Computed values

Formula; Symmetry; Case; Theory; Remark; Result
HfZrO4; No. 7; N_{O}–Si_{Hf}, polar orthorhombic phase, alternating Hf and Zr (001) planes, -1 charge state, 4-fold coordinated O site, C1 symmetry; HSE06 at r2SCAN's lattice; -; "mean distance from Si to 2 O neighbours (for the defect's Si) 1.639 Å; bond length N-Si (at the defect) 1.675 Å"
a single Ti adatom on 4H-SiC(0001), with one H on each top Si atom; -; including any reaction with the surface; r2SCAN+rVV10; "this method missed its lab check; it reacts with the surface, and a lower structure may well be missing"; binding energy against the free atom (positive if bound) 2.04 eV